Simulation summary

At the r2SCAN level, N bound to the W vacancy in WSi$_2$ (space group I4/mmm, #139) (N adjacent to 4 Si) shows a nearest N–Si separation of 1.73 Å and a d(N–V_W) with the vacancy at the nearest ideal W site of 1.23 Å.